DFT results

Q: What does r2SCAN+rVV10 give for the (110) face of rutile SnO<sub>2</sub> (#136)?
A: The VBM depth below vacuum is 7.69 eV.
In the lab, SnO2 (P42/mnm) shows an ionisation energy of 8.6 eV.